First-principles data

GeSi5 [I-4m2], (100) surface, 5.9 Å film, hydrogen-capped
functional: HSE06@PBE
CBM depth below vacuum: 3.01 eV

HgP4 [#14], (010) facet, 13.0 Å thick layer
functional: PBE0@PBE
CBM depth below vacuum: 3.81 eV

MoAl12 [#204], neutral Al vacancy, 26-atom supercell, Mo-rich conditions
functional: LDA
remark: doubtful: it includes the strain energy of another functional's geometry
defect formation enthalpy ΔHf: 1.71 eV

Sn2SiGe3 [#8], (010) facet, 4.3 Å film with H-terminated surfaces
functional: PBE
IP: 4.98 eV

Ge3Sn [#156], neutral Sn self-interstitial, 32-atom supercell, Ge-rich conditions
functional: r2SCAN
remark: doubtful: it includes the strain energy of another functional's geometry
defect formation enthalpy ΔHf: 1.15 eV

Sr2BiNbO6 [#87]
functional: PBEsol
density: 6.515 g/cm3
mean NN distance: 2.137 Å
a: 5.845 Å
unit-cell parameter c: 8.553 Å
average bond length from Sr to its 8 closest atoms: 2.758 Å

GaAlN2 [#156], (11-20) facet, 7.9 Å thick layer
functional: PET-OMAD-S (machine-learned potential)
E_surf: 2.08 J/m^2

BiSbSeTe2 [#6], nanosheet, 1 ML
functional: HSE06@PBE
remark: doubtful
CBM depth below vacuum: 4.26 eV

HfZr3O8 [#71], (010) facet, 3.5 Å thick layer
functional: r2SCAN
WF: 5.84 eV

In3AlGa4As8 [#6]
functional: HSE03
remark: doubtful: it includes the strain energy of another functional's geometry
ΔE_mix vs. Amm2 In3Ga5As8 and Amm2 In3Al5As8: 0.426 meV atom⁻¹

MgLa6In [#8], (010) facet, 9.4 Å thick layer
functional: PBE
WF: 2.79 eV

ZrS [#129], (001) facet, 5.4 Å thick layer
functional: PBEsol
electronic DOS in a window of about ±0.2 eV centered on the Fermi energy: 0.626 states/eV per atom

InGaS3 [#161], (11-20) facet, 9.5 Å thick layer
functional: PBEsol
E_surf: 0.48 J/m^2

Zn3Al2Si3N8 [Pm]
functional: r2SCAN
remark: doubtful: it includes the strain energy of another functional's geometry
E_form: -1.05 eV atom⁻¹

GeSiO4 [Cmmm], (010) surface, 12.4 Å film
functional: PBE
mean NN distance: 1.818 Å
film thickness measured between the outermost atomic centers: 11.77 Å
shortest interatomic distance: 1.716 Å

Ti3ZrO8 [P-42m]
functional: MS2
E_form: -3.23 eV atom⁻¹